low quartz (silicon(IV) oxide), Sb dopant on a Si site, charge 0, spin 1/2, about C1 symmetry, nucleus: O with 1 Si at 1.63 Å and 1 Sb at 1.99 Å, 1.99 Å from the atom with the most spin | DD-PBE0 on HSE06 geometries (remark: the sign means little, as η is near 1) | ¹⁷O CQ: 4.93 MHz
monoclinic hafnium(IV) oxide (P21/c), H–vacancy defect pair (H_{i}–Va_{O}), charge -2, spin 1/2, on the O site with 4 Hf at a mean 2.20 Å, about C1 symmetry, nucleus: O with 4 Hf at 2.11 to 2.27 Å, 2.27 Å from the atom with the most spin | PBEsol on HSE06 geometries (remark: the sign means little, as η is near 1) | ¹⁷O CQ: -0.48 MHz